{"formula": "B1 Sn3 Ta5", "sg": "P63/mcm", "xc": "SevenNet-0 (machine-learned potential)", "Voigt–Reuss–Hill shear modulus [GPa]": 16.53, "polycrystalline Young's modulus (Hill) [GPa]": 47.51, "elastic stiffness constant C11 [GPa]": 143.7, "elastic stiffness constant C12 [GPa]": 128.2, "elastic stiffness constant C13 [GPa]": 104.9, "elastic stiffness constant C33 [GPa]": 174.4}